First-principles data

With DD-RSH-CAM, we obtain for a bromine substitutional on arsenic in ordered AlSb0.75As0.25 [P-43m, no. 215] (ordered alloy) (remark: this charge state isn't settled) a minimum Br–Al interatomic distance in charge state 0 of 2.53 Å and a Br off-site displacement, q = 0 of 1.08 Å.